4H-silicon carbide in #186, (O_i + C_i) complex, 4H host, defect with charge +2 and Cs point-group symmetry; HSE06 at r2SCAN's lattice (remark: further local modes may be missing); average distance between the defect C atom and 2 neighboring C atoms: 1.406 Å; O–C bond length at the defect: 1.444 Å